Calculations on the (31-44) twin boundary in hcp Zr with r2SCAN meta-GGA (remark: a lower structure may exist; may depend on the cell's size) yield a nearest-neighbor Zr-Zr distance (shortest) of 2.80 Å.